{"compound": "ordered SrS0.8Se0.2", "space_group": "C2/m, monoclinic", "system": "(100) facet, 12.3 Å film", "method": "HSEsol", "ionization potential (IP) [eV]": 4.02}
{"compound": "beta′-TiCu4", "system": "(100) facet, 11.6 Å film", "method": "DFT-r2SCAN", "density of electronic states g(E) within roughly 0.2 eV on either side of the Fermi level [states/eV per atom]": 0.512}
{"compound": "Tl2ZrBr6", "space_group": "R-3", "method": "rVV10", "remark": "doubtful: the cell is unstable against strain in DFT", "stiffness matrix element C11 [GPa]": 23.01, "stiffness matrix element C12 [GPa]": 18.23, "stiffness matrix element C13 [GPa]": 16.53, "stiffness matrix element C33 [GPa]": 33.49, "stiffness matrix element C44 [GPa]": 1.71}
{"compound": "GaAlO3", "space_group": "Cm, monoclinic", "system": "Ga-site Hg (site 2 of 3), 1 in 9", "method": "DFT-HSE06", "substitution energy E_sub [eV]": 5.81}
{"compound": "AuRhO2", "space_group": "P63/mmc, hexagonal", "system": "(10-10) facet, 5.3 Å film", "method": "DFT-HSE06", "mean distance to the closest neighbouring atom [Å]": 1.991, "slab thickness between the outermost nuclei [Å]": 4.323, "smallest interatomic separation [Å]": 1.971}
{"compound": "GaSF", "space_group": "P3m1, trigonal", "method": "SevenNet-l3i5+D3(BJ) (machine-learned potential)", "average volume per atom [Å3/atom]": 19.5}
{"compound": "Ga3Al2N2As3", "space_group": "R3m, rhombohedral", "system": "(11-20) facet, 7.3 Å film", "method": "HSE03", "calculated Eg^dir [eV]": 1.718}
{"compound": "BaZn2Al", "space_group": "R-3m, rhombohedral", "method": "SevenNet-l3i5 (machine-learned potential)", "minimum optical phonon frequency ω_min at the Γ point (imaginary modes negative) [1/cm]": 67.62}
{"compound": "Sn2PbCdTe4", "space_group": "Cmmm, orthorhombic", "method": "DFT-PBEsol", "polycrystalline shear modulus in the Voigt-Reuss-Hill approximation [GPa]": 22.31, "polycrystalline Young's modulus (Hill) [GPa]": 58.14, "formation energy referenced to the Cmmm phases of Pb3CdTe4 and Sn3CdTe4 [meV per atom]": -4.594, "Poisson's ratio (Hill)": 0.303, "isotropic aggregate VP [km s⁻¹]": 3.284, "S-wave velocity of the polycrystalline material [km s⁻¹]": 1.747}
{"compound": "Ta7Mo", "space_group": "C2/m, monoclinic", "system": "Ta-site Hf (next to 8 Ta), 1 in 28", "method": "rMS-RPBEl", "density of electronic states g(E) within roughly 0.4 eV on either side of the Fermi level [states/eV per atom]": 1.188}
{"compound": "CsF2", "system": "(001) film, about 11 Å thick, with Br for the outermost F", "method": "DFT-r2SCAN", "E_vac − EF [eV]": 5.86}
{"compound": "HgSnS", "space_group": "P21/m, monoclinic", "system": "(010) facet, 9.9 Å film", "method": "PBEsol+D3(BJ)", "remark": "doubtful: it includes the strain energy of another functional's geometry", "surface energy γ [J/m2]": 0.64}
{"compound": "CsGeTaS5", "space_group": "P-1, triclinic", "system": "(010) facet, 13.2 Å film", "method": "HSE12", "calculated Eg^dir [eV]": 2.398}
{"compound": "CdBeZnHgTe4", "space_group": "I-4, tetragonal", "method": "WC", "CBM effective mass [m_e]": 0.08}
{"compound": "Ti4Mo4C3N5", "space_group": "P3m1, trigonal", "method": "DFT-HSE06", "density of electronic states g(E) within roughly 0.4 eV on either side of the Fermi level [states/eV per atom]": 0.361}
{"compound": "post-titanite CaGe2O5", "system": "Ge-site Zn (6-fold site), 1 in 8", "method": "DFT-r2SCAN", "substitution energy E_sub [eV]": 4.28}
{"compound": "Au2Al", "space_group": "Fm-3m", "system": "(110) surface, 12.7 Å film", "method": "DFT-PBEsol", "E_vac − EF [eV]": 4.80}
{"compound": "AgCu9", "space_group": "P4/mmm", "system": "(110) surface, 5.5 Å film", "method": "DFT-r2SCAN", "remark": "doubtful", "density of electronic states g(E) within roughly 0.2 eV on either side of the Fermi level [states/eV per atom]": 0.294}
{"compound": "CsKH2Br4", "space_group": "I422", "method": "vdW-DF3-opt2", "bulk elastic modulus [GPa]": 14}
{"compound": "BaLa2Pt", "space_group": "R-3m, rhombohedral", "system": "(11-20) facet, 8.4 Å film", "method": "DFT-HSE06", "calculated band gap [eV]": 0.00}
{"compound": "ZrNb2C3", "space_group": "Immm, orthorhombic", "system": "(010) facet, 6.8 Å film", "method": "DFT-r2SCAN", "surface energy γ [J/m2]": 1.53}
{"compound": "MgAl2O4", "space_group": "I41/amd, tetragonal", "system": "O-site H, 1 in 16", "method": "DFT-r2SCAN", "substitution energy E_sub [eV]": 8.24}
{"compound": "BaNiGa2", "space_group": "Cmcm", "system": "(001) surface, 10.6 Å film", "method": "DFT-PBEsol", "E_vac − EF [eV]": 3.51}
{"compound": "Cu2SiSSe2", "space_group": "Cmc21", "system": "(100) surface, 17.0 Å film", "method": "DFT (LDA)", "ionization potential (IP) [eV]": 5.08}
{"compound": "Ti4VAl", "space_group": "Amm2, orthorhombic", "method": "DFT-PBEsol", "bulk elastic modulus [GPa]": 127}
{"compound": "ScOBr", "system": "Sc-site Zr in a sheet, 1 in 8", "method": "DFT-r2SCAN", "remark": "doubtful", "ionization potential (IP) [eV]": 3.96}
{"compound": "TaNb2", "space_group": "I4/mmm", "system": "(001) surface, 14.8 Å film", "method": "HISS+SOC", "density of electronic states g(E) within roughly 0.2 eV on either side of the Fermi level [states/eV per atom]": 0.819}
{"compound": "Ta2WC3", "space_group": "I4/mmm, tetragonal", "system": "(001) facet, 19.8 Å film", "method": "r²SCAN+rVV10+SOC", "density of electronic states g(E) within roughly 0.2 eV on either side of the Fermi level [states/eV per atom]": 0.353}
{"compound": "Ti5Ta", "space_group": "P-62m", "system": "(10-10) surface, 17.4 Å film", "method": "DFT-HSE06", "calculated band gap [eV]": 0.00}
{"compound": "ordered In0.25Al0.75Sb", "space_group": "I-42m, tetragonal", "system": "neutral antisite In on the Al sublattice (site 2 of 2), 32-atom cell", "method": "DFT-r2SCAN", "average outward displacement of the defect's nearest neighbors [Å]": 0.120, "maximum displacement of a host atom from its unrelaxed position [Å]": 0.120}
{"compound": "ordered In0.625Ga0.375N", "space_group": "Pm, monoclinic", "method": "DFT-HSE06", "calculated largest gap near EF [eV]": 1.274, "calculated HOMO-LUMO gap [eV]": 1.274}
{"compound": "Ru3Ir2Ni", "space_group": "P3m1, trigonal", "system": "(11-20) facet, 6.7 Å film", "method": "SevenNet-l3i5 (machine-learned potential)", "surface energy γ [J/m2]": 2.34}